Computed values

DFT-r2SCAN run on Cu4GaTe5(11-20) slab (R3m), film thickness 8.3 Å finished: computed bandgap = 0.0 eV
DFT-HSE06 run on SrCa3Pt (Pm-3m) finished: DOS near E_F (about ±0.4 eV) = 0.564 states/eV per atom, modulus of rigidity (Hill average) = 16.47 GPa, Young's modulus (Voigt–Reuss–Hill average) = 41.25 GPa, C11 = 56.30 GPa, C12 = 13.48 GPa, C44 = 13.80 GPa